r²SCAN gives an In atom (with a share of the trapped electrons; neighbours O at 2.14, 2.15, 2.23 and 2.41 Å; nearest metal In at 2.85 Å; 4.0 Å from the defect) at interstitial H (charge -1; as a hydroxyl; nearest metals Zn at 2.3 Å, In at 2.5 Å, Zn at 2.5 Å, In at 2.7 Å and In at 3.0 Å) in amorphous indium gallium zinc oxide with an atomic ratio of In:Ga:Zn = 3:1:1 (remark: such values missed their lab check, which had only other elements; a learned potential made the glass; metals trap two of the electrons, and in HSE06 such forms are almost never as stable as charge +1) a ¹¹⁵In NQCC (C_Q) of -304 MHz and an asymmetry η<sub>Q</sub> of the quadrupole coupling tensor of 0.49.
HSE06 on r²SCAN geometries predicts that an In atom (bonded to 6 O; 3.60 Å from the defect) at interstitial H (charge -1; as a hydroxyl; nearest metals Zn at 2.3 Å, Zn at 2.4 Å, Zn at 2.7 Å, In at 2.7 Å and In at 3.0 Å) in amorphous indium zinc oxide with an atomic In:Zn ratio of 2:1 (remark: such values missed their lab check, which had only other elements; a learned potential made the glass; it may ionize in a larger cell; metals trap two of the electrons, and in HSE06 such forms are almost never as stable as charge +1) has a ¹¹⁵In NQCC (C_Q) of 224 MHz.
LAK on r²SCAN geometries gives an In atom (bonded to 6 O; 3.76 Å from the defect) at an O vacancy holding two H (charge +2; as one H on metal and a hydroxyl; the missing O was bonded to 4 In; nearest metals In at 2.1 Å, In at 2.1 Å, In at 2.4 Å, In at 2.6 Å and In at 3.5 Å) in In<sub>2</sub>O<sub>3</sub> (amorphous) (remark: such values missed their lab check, which had only other elements; a learned potential made the glass) a ¹¹⁵In NQCC (C_Q) of 162 MHz.
HSE06 on r²SCAN geometries predicts that an In atom (with a share of the trapped electrons; neighbours O at 2.12, 2.19, 2.25 and 2.57 Å; nearest metal In at 2.81 Å; 5.16 Å from the defect) at interstitial H (charge -1; as a hydroxyl; nearest metals Ga at 2.4 Å, In at 2.6 Å, Ga at 2.8 Å, In at 3.0 Å and In at 3.1 Å) in amorphous indium gallium oxide with an atomic In:Ga ratio of 2:1 (remark: such values missed their lab check, which had only other elements; a learned potential made the glass; metals trap two of the electrons, and in HSE06 such forms are almost never as stable as charge +1) has a ¹¹⁵In NQCC (C_Q) of -438 MHz and an asymmetry η<sub>Q</sub> of the quadrupole coupling tensor of 0.25.
r²SCAN predicts that an In atom (bonded to 6 O; 3.31 Å from the defect) at an O vacancy (charge +2; the missing O was bonded to 3 In; nearest metals In at 2.1 Å, In at 2.2 Å, In at 2.4 Å, Ga at 3.2 Å and In at 3.3 Å) in InGaZnO<sub>4</sub> (amorphous) (remark: such values missed their lab check, which had only other elements; a learned potential made the glass) has a ¹¹⁵In NQCC (C_Q) of 122 MHz and an asymmetry η<sub>Q</sub> of the quadrupole coupling tensor of 0.75.
LAK on r²SCAN geometries predicts that an In atom (bonded to 5 O; to 6 O without the defect; 3.68 Å from the defect) at interstitial H (charge -1; as H on metal; nearest metals Zn at 1.6 Å, Zn at 1.8 Å, Zn at 2.5 Å, In at 2.9 Å and Zn at 3.3 Å) in amorphous indium zinc oxide with an atomic In:Zn ratio of 1:2 (remark: such values missed their lab check, which had only other elements; a learned potential made the glass; usually not the lowest form at this charge) has a ¹¹⁵In NQCC (C_Q) of 269 MHz.
r²SCAN gives an In atom (bonded to 5 O at 2.05 to 2.30 Å) in amorphous indium gallium oxide with an atomic In:Ga ratio of 3:1 (pristine, quenched model 6) (remark: such values missed their lab check, which had only other elements; a learned potential made the glass; the sign means little, as η is near 1) a ¹¹⁵In NQCC (C_Q) of -268 MHz and an asymmetry η<sub>Q</sub> of the quadrupole coupling tensor of 0.95.
HSE06 on r²SCAN geometries gives an In atom (bonded to 6 O at 2.09 to 2.61 Å) in amorphous In-Zn oxide (In:Zn = 5:1) (defect-free, quenched sample 3) (remark: such values missed their lab check, which had only other elements; a learned potential made the glass) a ¹¹⁵In NQCC (C_Q) of -267 MHz.
LAK on r²SCAN geometries gives an In atom (bonded to 6 O; 3.66 Å from the defect) at an O vacancy holding two H (charge +2; as one H on metal and a hydroxyl; the missing O was bonded to 1 In, 2 Ga and 1 Zn; nearest metals Ga at 1.8 Å, Ga at 2.3 Å, In at 2.4 Å, Zn at 2.8 Å and Ga at 3.4 Å) in amorphous indium gallium zinc oxide with an atomic ratio of In:Ga:Zn = 2:3:1 (remark: such values missed their lab check, which had only other elements; a learned potential made the glass) a ¹¹⁵In NQCC (C_Q) of -291 MHz.
r²SCAN gives an In atom (bonded to 6 O; 3.23 Å from the defect) at an O vacancy holding one H (charge +1; as H on metal; the missing O was bonded to 3 In and 1 Zn; nearest metals In at 2.2 Å, In at 2.3 Å, Zn at 2.5 Å, In at 2.6 Å and Ga at 3.3 Å) in amorphous indium gallium zinc oxide with an atomic ratio of In:Ga:Zn = 4:1:1 (remark: such values missed their lab check, which had only other elements; a learned potential made the glass) a ¹¹⁵In NQCC (C_Q) of 246 MHz and an asymmetry η<sub>Q</sub> of the quadrupole coupling tensor of 0.84.
HSE06 on r²SCAN geometries gives an In atom (bonded to 5 O; 3.23 Å from the defect) at interstitial H (charge -1; as H on metal; nearest metals Zn at 1.7 Å, Zn at 1.7 Å, In at 3.2 Å, In at 3.2 Å and Zn at 3.5 Å) in amorphous In-Ga-Zn oxide (In:Ga:Zn = 2:1:2) (remark: such values missed their lab check, which had only other elements; a learned potential made the glass; usually not the lowest form at this charge) a ¹¹⁵In NQCC (C_Q) of -222 MHz.
HSE06 on r²SCAN geometries predicts that an In atom (bonded to 6 O; to 5 O without the defect; 2.98 Å from the defect) at an O vacancy holding two H (charge +2; as one H on metal and a hydroxyl; the missing O was bonded to 3 In and 1 Ga; nearest metals Ga at 1.8 Å, In at 2.2 Å, In at 2.5 Å, In at 2.8 Å and In at 3.6 Å) in amorphous indium gallium zinc oxide with an atomic ratio of In:Ga:Zn = 10:1:1 (remark: such values missed their lab check, which had only other elements; a learned potential made the glass; includes a lasting rearrangement of the glass; the sign means little, as η is near 1) has a ¹¹⁵In NQCC (C_Q) of -213 MHz.